First-principles data

Formula; Space group; System; Method; Remark; Result
diamond (C); -; C_{i} center, total spin moment of 1 μB in the -1 charge state and 0 μB in the -2 charge state, with a metastable structure in the -1 charge state; DFT-HSE06; such energies were too low in their lab check; "Eem^vert (e⁻ capture, initial q = -1) 0.29 eV; vertical photoionisation energy for electron release from charge state -2 0.43 eV; Eem for hole capture at q = -2 (vertical, if radiative) 4.86 eV; vertical photoionisation energy for hole release from charge state -1 5.01 eV"
monoclinic Ga2O3; -; Mo_{Ga} center, at the Ga site with 6 O neighbors (average distance 2.00 Å), spin moment 0 μB in the +3 charge state and 1 μB in the +2 charge state, with the +3 charge state in a metastable structure; HISS; "the host also self-traps holes; such values missed their lab check"; "Eem for hole capture at q = +2 (vertical, if radiative) 0.25 eV; vertical photoionisation energy for hole release from charge state +3 2.71 eV"
ordered Hf0.5Zr0.5O2; Pc; N_{O} center, on the O sublattice with 2 Hf and 1 Zr neighbours, average bond length 2.11 Å, total magnetization 1 μB for q = +2 and 0 μB for q = +1, in a metastable structure at q = +2; DD-r2SCAN; "the host also self-traps holes; such values missed their lab check"; "Eem for hole capture at q = +1 (vertical, if radiative) 0.60 eV; vertical photoionisation energy for hole release from charge state +2 3.44 eV"
wurtzite GaN; P63mc; B on Ga's site next to Fe on Ga's site, net spin 5 μB at charge 0 and 4 μB at charge -1; DFT-HSE06; such energies were too low in their lab check; "Eem^vert (e⁻ capture, initial q = 0) 0.10 eV; vertical photoionisation energy for electron release from charge state -1 1.21 eV; Eem for hole capture at q = -1 (vertical, if radiative) 2.00 eV; vertical photoionisation energy for hole release from charge state 0 3.11 eV"
rutile GeO2; P4_2/mnm; Ni_{Ge} center, μ_tot(q = -1) = 1 μB, μ_tot(q = -2) = 2 μB; HISS; such values missed their lab check; "Eem^vert (e⁻ capture, initial q = -1) 1.30 eV; vertical photoionisation energy for electron release from charge state -2 3.69 eV; Eem for hole capture at q = -2 (vertical, if radiative) 1.35 eV; vertical photoionisation energy for hole release from charge state -1 3.74 eV"
HfO2; Pca2_1; O_{i} center, total spin moment of 0 μB in the +2 charge state and 1 μB in the +1 charge state, with a metastable structure in the +1 charge state; HISS; "a lower electronic state was found; one charge is never the lowest (negative U); such values missed their lab check"; "Eem^vert (e⁻ capture, initial q = +2) 0.38 eV; vertical photoionisation energy for hole release from charge state +2 6.59 eV"
4H-SiC; -; (Vac_{Si} + C_{Si}) complex, hexagonal and quasi-cubic Si sites, net spin 2 μB at charge 0 and 3 μB at charge -1, metastable configuration at charge 0; HISS; "may be a broken-symmetry spin state; the spin is unsure; such values missed their lab check"; "Eem^vert (e⁻ capture, initial q = 0) 1.63 eV; vertical photoionisation energy for electron release from charge state -1 2.16 eV; Eem for hole capture at q = -1 (vertical, if radiative) 1.52 eV; vertical photoionisation energy for hole release from charge state 0 2.05 eV"
GaAs; -; (Vac_{As} + O_{As}) complex, total spin moment of 1 μB in the +1 charge state and 0 μB in the 0 charge state, with a metastable structure in the +1 charge state; DFT-r2SCAN; "one charge is never the lowest (negative U); such energies were too low in their lab check"; "Eem^vert (e⁻ capture, initial q = +1) 0.49 eV; vertical photoionisation energy for hole release from charge state +1 0.47 eV"
Ge; -; (In_{Ge} + Ga_{Ge}) complex, μ_tot(q = -1) = 1 μB, μ_tot(q = -2) = 0 μB; HISS; "the pair isn't bound at some charges; such values missed their lab check"; "Eem^vert (e⁻ capture, initial q = -1) 0.31 eV; vertical photoionisation energy for electron release from charge state -2 0.68 eV; Eem for hole capture at q = -2 (vertical, if radiative) 0.38 eV; vertical photoionisation energy for hole release from charge state -1 0.75 eV"
alpha-quartz SiO2; -; (Sn_{Si} + S_{O}) complex, total spin moment of 1 μB in the +3 charge state and 0 μB in the +2 charge state, with a metastable structure in the +3 charge state; DFT-HSE06; "it has rearranged away from the named sites; one charge is never the lowest (negative U); an unsure charge correction; such energies were too low in their lab check"; "Eem^vert (e⁻ capture, initial q = +3) 6.40 eV; vertical photoionisation energy for hole release from charge state +3 1.43 eV"
AlN; -; (Vac_{Al} + Si_{Al}) complex, μ_tot(q = +1) = 3 μB, μ_tot(q = 0) = 2 μB; DFT-HSE06; "the spin is unsure; such energies were too low in their lab check"; "Eem^vert (e⁻ capture, initial q = +1) 3.73 eV; vertical photoionisation energy for electron release from charge state 0 4.89 eV; Eem for hole capture at q = 0 (vertical, if radiative) 0.71 eV; vertical photoionisation energy for hole release from charge state +1 1.86 eV"
hexagonal La2O3; P-3m1; Fe_{La} center, total spin moment of 6 μB in the +3 charge state and 7 μB in the +2 charge state, with a metastable structure in the +3 charge state; DFT-HSE06; "the same atoms are lower as another defect; may be a broken-symmetry spin state; such energies were too low in their lab check"; Eem^vert (e⁻ capture, initial q = +3) 3.70 eV
sapphire (Al2O3); -; As_{Al} center, μ_tot(q = +1) = 1 μB, μ_tot(q = 0) = 0 μB; DFT-HSE06; "one charge is never the lowest (negative U); such energies were too low in their lab check"; "Eem^vert (e⁻ capture, initial q = +1) 3.07 eV; vertical photoionisation energy for electron release from charge state 0 6.08 eV; Eem for hole capture at q = 0 (vertical, if radiative) 2.03 eV; vertical photoionisation energy for hole release from charge state +1 5.05 eV"
zinc-blende ZnS; -; S_{Zn} center, μ_tot(q = 0) = 0 μB, μ_tot(q = -1) = 1 μB; DFT-HSE06; such energies were too low in their lab check; "Eem^vert (e⁻ capture, initial q = 0) 0.15 eV; vertical photoionisation energy for electron release from charge state -1 2.35 eV; Eem for hole capture at q = -1 (vertical, if radiative) 1.03 eV; vertical photoionisation energy for hole release from charge state 0 3.23 eV"
β-Si3N4; P63/m; Al on Si's site next to C on Si's site, net spin 1 μB at charge 0 and 0 μB at charge -1, in a metastable form at charge -1; DFT-HSE06; such energies were too low in their lab check; "Eem^vert (e⁻ capture, initial q = 0) 3.13 eV; vertical photoionisation energy for electron release from charge state -1 4.96 eV; Eem for hole capture at q = -1 (vertical, if radiative) 0.81 eV; vertical photoionisation energy for hole release from charge state 0 2.64 eV"
bixbyite In2O3; -; (Vac_{In} + F_{O}) complex, In site, CN = 6 (O), d_avg = 2.19 Å, M = 2 μB (q = +2), 1 μB (q = +1); DFT-HSE06; "the same atoms are lower as another defect; such energies were too low in their lab check"; Eem^vert (e⁻ capture, initial q = +2) 0.91 eV